| crystal | space group | case | theory | remark | result |
|---|---|---|---|---|---|
| rhombohedral MgCoO₃(0001) surface | R3̄ | 9.0 Å thin film | HSE03 | - | net magnetic moment μ 0.20 μ_B/atom |
| SrFeB | P4/nmm | (100) surface, 7.4 Å film | GGA-PBEsol | - | DOS near E_F (about ±0.2 eV) 0.804 states/eV per atom; spin polarization ratio near the Fermi energy -36.91 %; largest on-site spin moment 0.670 μ_B |
| triclinic BaCuO₄ | P1̄ | - | GGA-PBEsol | doubtful | directional harmonic mean hole mass ⟨1/m_h*⟩⁻¹ 2.707 m_e |
| Te3As4 | R-3m | - | r2SCAN+D3(BJ) | doubtful | DOS near E_F (about ±0.4 eV) 0.220 states/eV per atom |
| orthorhombic CuC₄N₃ | Ima2 | - | SevenNet-0+D3(BJ) (machine-learned potential) | doubtful: it relaxed to a cell whose proportions differ from the given one's by over 8% | K_0 26 GPa |
| ZrSHBr | - | neutral zirconium vacancy (VZr) in a sheet, 48 atoms per supercell | HSE | doubtful | electron affinity 4.67 eV |
| hexagonal NbV₂(101̄0) surface | P6₃/mmc | 4.4 Å thin film | HSE | - | theoretical E_g 0.00 eV |
| RbCl3 | R-3m | Se substituting for Cl (4-fold site), 1 in 24 | HSE | - | total spin magnetic moment of the cell 1 μ_B; largest on-site spin moment 0.386 μ_B |